Formula	Space group	Case	Functional	Remark	Result
In3GaN4	P3m1	+1.6% uniaxial strain along [0001]	GFN1-xTB (tight binding)	-	E(ε) − E(0) 1.516 meV per atom; uniaxial stress σ (positive in tension) 1.888 GPa
Si3CGe2	Cm	+2% biaxial strain in the (010) plane, other dimensions held	PET-OMat-S (machine-learned potential)	-	E(ε) − E(0) 9.923 meV per atom; avg. in-plane stress (+ = tension) 4.372 GPa
In6AlAs4Sb3	Imm2	+1% biaxial strain in the (001) plane	LDA	-	E(ε) − E(0) 1.270 meV per atom; avg. in-plane stress (+ = tension) 0.701 GPa
Ir2GeSi	Pmn2_1	-3% uniaxial strain along [100], other dimensions held	PET-OMAD-S (machine-learned potential)	-	E(ε) − E(0) 7.981 meV per atom; uniaxial stress σ (positive in tension) -5.802 GPa
hcp Ru	-	+0.75% biaxial strain in the (0001) plane	PET-MAD-S 1.6 (machine-learned potential)	-	E(ε) − E(0) 2.562 meV per atom; avg. in-plane stress (+ = tension) 3.979 GPa
TiSiO4	Pnc2	-3% biaxial strain in the (001) plane, other dimensions held	rigid-ion Morse (force field)	doubtful: it relaxed to a cell whose proportions differ from the given one's by over 8%	E(ε) − E(0) 34.06 meV per atom; avg. in-plane stress (+ = tension) -19.77 GPa
InGaN2	P-4m2	+3% uniaxial strain along [001]	GFN1-xTB (tight binding)	-	E(ε) − E(0) 2.855 meV per atom; uniaxial stress σ (positive in tension) 2.102 GPa
TiCrC2	R-3m	-2.4% uniaxial strain along [0001]	PET-OMat-S (machine-learned potential)	-	E(ε) − E(0) 6.343 meV per atom; uniaxial stress σ (positive in tension) -8.837 GPa
Cd5ZnS5Se	P2	+1.5% uniaxial strain along [001]	Stillinger-Weber (force field)	-	E(ε) − E(0) 1.460 meV per atom; uniaxial stress σ (positive in tension) 1.283 GPa
WO3	Pm-3m	-3% uniaxial strain along [001]	PBEsol	-	E(ε) − E(0) 28.30 meV per atom; uniaxial stress σ (positive in tension) -22.50 GPa
beta-PtO2	Pnnm	-1.2% biaxial strain in the (001) plane	r2SCAN	-	E(ε) − E(0) 4.276 meV per atom; avg. in-plane stress (+ = tension) -5.022 GPa
IrCoNi2Si4	Pm	+2.4% biaxial strain in the (001) plane, other dimensions held	GFN1-xTB (tight binding)	doubtful: it relaxed to a cell whose proportions differ from the given one's by over 8%	E(ε) − E(0) 13.87 meV per atom; avg. in-plane stress (+ = tension) 5.987 GPa
TaTiN2	P4/mmm	+2.4% biaxial strain in the (001) plane	CHGNet 0.3.0 (machine-learned potential)	-	E(ε) − E(0) 9.283 meV per atom; avg. in-plane stress (+ = tension) 6.372 GPa
CdSnO3	R32	-3% biaxial strain in the (0001) plane	PBE+D3(BJ)	-	E(ε) − E(0) 21.55 meV per atom; avg. in-plane stress (+ = tension) -8.685 GPa
SiO2	Ima2	-1.2% biaxial strain in the (001) plane	PBEsol	-	E(ε) − E(0) 2.189 meV per atom; avg. in-plane stress (+ = tension) -1.226 GPa
Ba2ZrTiO6	Fm-3m	+4.5% biaxial strain in the (001) plane, other dimensions held	PBEsol	-	E(ε) − E(0) 61.47 meV per atom; avg. in-plane stress (+ = tension) 14.21 GPa